{"compound": "Ti5VC3", "space_group": "C2/m", "system": "(001) surface", "method": "r²SCAN", "surface energy [J/m2]": 2.01}
{"compound": "(10-11) hexagonal close-packed Tm surface", "method": "r²SCAN", "surface energy [J/m2]": 1.16}
{"compound": "(33-1) Mg3Se2S surface", "space_group": "Cc", "method": "r2SCAN+rVV10", "surface energy [J/m2]": 0.68}
{"compound": "(001) In3Au3Ba surface", "space_group": "Pmmn", "method": "r²SCAN", "surface energy [J/m2]": 0.77}
{"compound": "(211) TiCu3Se4 surface", "space_group": "P-43m", "method": "r²SCAN", "surface energy [J/m2]": 0.54}
{"compound": "(100) orthorhombic InYO3 surface", "method": "r2SCAN+rVV10", "surface energy [J/m2]": 1.58}
{"compound": "(113) CuSc3Ge3 surface", "space_group": "C2/m", "method": "r2SCAN+rVV10", "surface energy [J/m2]": 1.50}
{"compound": "(107) Ni3Co2 surface", "space_group": "I4/mmm", "method": "r²SCAN", "surface energy [J/m2]": 2.44}
{"compound": "(100) Ni7Ge4 surface", "space_group": "Cmcm", "system": "spin-paired calculation", "method": "r²SCAN", "surface energy [J/m2]": 1.50}
{"compound": "(110) Ni3La4O10 surface", "space_group": "I4/mmm", "method": "r²SCAN", "surface energy [J/m2]": 1.22}
{"compound": "(311) Al5AgO8 surface", "space_group": "F-43m", "method": "r2SCAN+rVV10", "remark": "may be polar", "surface energy [J/m2]": 1.19}
{"compound": "Nb4WSi3", "space_group": "I4/mcm", "system": "(112) surface", "method": "r²SCAN", "surface energy [J/m2]": 2.35}
{"compound": "(10-1) Ir2Bi5O12 surface", "space_group": "C2/m", "method": "r²SCAN", "surface energy [J/m2]": 0.36}
{"compound": "(011) ordered TlSe0.5S0.5 surface", "space_group": "Fmmm", "method": "r2SCAN+rVV10", "surface energy [J/m2]": 0.34}
{"compound": "(001) ordered RhIn0.2Al0.8 surface", "space_group": "P4/mmm", "method": "r²SCAN", "surface energy [J/m2]": 1.46}
{"compound": "CaTiGeO5", "space_group": "C2/c", "system": "(100) surface", "method": "r²SCAN", "surface energy [J/m2]": 0.77}
{"compound": "(102) Sc2RaO2 surface", "space_group": "I4/mmm", "method": "r2SCAN+rVV10", "surface energy [J/m2]": 0.80}
{"compound": "(100) Pd8Ta surface", "space_group": "I4/mmm", "method": "r²SCAN", "surface energy [J/m2]": 1.94}
{"compound": "Al2GeSe", "space_group": "I-42d", "system": "(102) surface", "method": "r2SCAN+rVV10", "surface energy [J/m2]": 0.90}
{"compound": "(22-1) Bi4PtPd3 surface", "space_group": "Cm", "method": "r²SCAN", "surface energy [J/m2]": 0.65}
{"compound": "(331) CdPt2Sb surface", "space_group": "Fm-3m", "method": "r2SCAN+rVV10", "surface energy [J/m2]": 0.82}
{"compound": "(10-10) CS14 surface", "space_group": "R-3m", "method": "r2SCAN+rVV10", "surface energy [J/m2]": 0.16}
{"compound": "Ta3AlC2", "space_group": "P63/mmc", "system": "(10-12) surface", "method": "r²SCAN", "surface energy [J/m2]": 2.58}
{"compound": "Ba9Sc2Si6O24", "space_group": "R-3", "system": "(01-12) surface", "method": "r²SCAN", "remark": "perhaps lowered by a distortion", "surface energy [J/m2]": 1.10}
{"compound": "(100) Ga7Ag16B8AsS32 surface", "space_group": "I-4", "method": "r²SCAN", "surface energy [J/m2]": 0.86}
{"compound": "PbBi4Te7", "space_group": "P-3m1", "system": "(10-11) surface", "method": "r2SCAN+rVV10", "remark": "perhaps lowered by a distortion", "surface energy [J/m2]": 0.47}
{"compound": "(011) Mo3Li2S4 surface", "space_group": "P1", "method": "r²SCAN", "surface energy [J/m2]": 0.66}
{"compound": "(120) Hf3P surface", "space_group": "P42/n", "method": "r²SCAN", "surface energy [J/m2]": 2.06}
{"compound": "(110) IrLaSi3 surface", "space_group": "I4mm", "method": "r²SCAN", "surface energy [J/m2]": 1.40}
{"compound": "(114) VK3Se4 surface", "space_group": "I-42m", "method": "r2SCAN+rVV10", "surface energy [J/m2]": 0.09}
{"compound": "(130) IrRhO4 surface", "space_group": "Cmmm", "method": "r²SCAN", "surface energy [J/m2]": 1.88}
{"compound": "Pd8Au2Hg", "space_group": "C2/m", "system": "(51-1) surface", "method": "r²SCAN", "surface energy [J/m2]": 1.31}